First-principles data

1. Pt2BiSb (#187): r2SCAN shear modulus 30 GPa, Young's modulus 83 GPa
2. CrVO(PO4) (#15): r2SCAN+U density 4.04 g/cm³
3. PtUTe (#44): PBE energy of formation -0.44 eV/atom
4. RuPdGa2 (Fm-3m): r2SCAN volume 13.9 Å³/atom